At the r2SCAN level, orthorhombic Hf2ZnCaN4 (space group Cmcm) shows a cell volume per atom of 12.5 A^3/atom.
According to HSE06, monoclinic Co2LiP3O10 (space group P21/m) has a computed direct band gap of 4.69 eV.
At the r2SCAN level, La2Pd6P3 (space group P-62m) shows an interband contribution to ε2 at 3 eV of 11 and an interband contribution to ε2 at 5 eV of 6.6.
At the r²SCAN+rVV10 level, triclinic C8H24La2O20P4 (space group P-1) shows a La 5d orbital occupancy per atom of 1.1, a mean energy of the filled lanthanum 5d states measured from the valence band edge of -3.92 eV, a La 4f orbital occupancy per atom of 0.2, a mean energy of the filled lanthanum 4f states measured from the valence band edge of -2.78 eV, a H 1s orbital occupancy per atom of 0.4 and a mean energy of the filled hydrogen 1s states measured from the valence band edge of -6.58 eV.
At the r²SCAN+rVV10 level, tetragonal ZnSrSb2 (space group P4/nmm) shows a formation energy from the elements of -0.69 eV atom⁻¹.
According to r²SCAN shifted to the HSE06 gap, BiMg2AlO6 (space group R3) has an index of refraction at 589 nm for light polarized perpendicular to the c-axis of 2.11 and an index of refraction along c at a wavelength of 589 nm of 2.10.
At the r2SCAN level, orthorhombic SnAgZr (space group Pnma) shows a dNN(Ag–Sn) of 2.71 angstrom and a dNN(Zr–Sn) of 3.04 angstrom.
According to r2SCAN, MgAu2Al (space group P63/mmc) has a computed band gap including spin-orbit coupling of 0.00 eV.